Simulation summary

[r2SCAN+rVV10] alpha-cristobalite SiO2 (101) surface carrying 4.9 × 10¹⁴ single silanols/cm², band of the bend of OH bonded to Hf and O (mixed with the torsion of OH bonded to Si; bend of OH bonded to Hf and Si; the lower in wavenumber of 2 such; 2 modes per cell) at the reacting site after the step O-HfCl3* + H2O2 → O-HfCl2(OOH)* + HCl (earlier: HfCl4 binds at O-H and loses Cl as HCl), computational cell 1.6 nm² in area (remark: such values missed their lab check in r2SCAN+rVV10; the product may have lower forms; less sure, as it couples to atoms that were held): harmonic wavenumber of the band's lowest mode = 617 cm-1, harmonic wavenumber of the band's highest mode = 631 cm-1
[PBE0-D3(BJ)/SMD//B3LYP-D4] the aqueous cleavage of the In-P bond of InCl2(H2O)-PH2 (a cluster model of InP) by HF, 3 further explicit waters, etchant at 1 mol/L, a path on which the metal first binds the new group (remark: this method missed its lab check; no saddle was found, so a constrained structure stands in for it; includes the metal's uptake of water; the metal may hold too few waters): Gibbs energy of the second transition state relative to the separated reactants (In-F forms, 25 °C) = 56.2 kJ/mol
[HISS] ordinary Hf-O bond near the o-phase HfO2(100)/a-SiO2 interface, 0.6 Å into the orthorhombic HfO2 from interface 1, total charge 0, reaction: Hf-O + HF → Hf-F + H-O (remark: one path at one site in one model; not checked against measurements): energy of the initial state relative to the neutral site alone and HF in the gas = -0.32 eV, energy of the transition state relative to the neutral site alone and HF in the gas = -0.01 eV, energy of the final state relative to the neutral site alone and HF in the gas = -0.61 eV
[r2SCAN meta-GGA] amorphous InZnO_x (In/Zn = 1/2), hydroxyl's O at interstitial H (charge +1) (remark: such values missed their lab check; a learned potential made the glass; some sites aren't minima in HSE06; some sites include a lasting rearrangement of the glass): size of the quadrupole coupling C_Q of ¹⁷O (mean over 27 sites) = 5.03 MHz, size of the quadrupole coupling C_Q of ¹⁷O (lowest of 27 sites) = 2.27 MHz, size of the quadrupole coupling C_Q of ¹⁷O (highest of 27 sites) = 7.16 MHz, scatter (1σ) of the size of the quadrupole coupling C_Q of ¹⁷O (over 27 sites) = 1.35 MHz, size of the quadrupole coupling C_Q of ¹⁷O (mean over the 3 sites where it's bonded to 2 In) = 5.55 MHz, size of the quadrupole coupling C_Q of ¹⁷O (mean over the 6 sites where it's bonded to 2 In and 1 Zn) = 5.06 MHz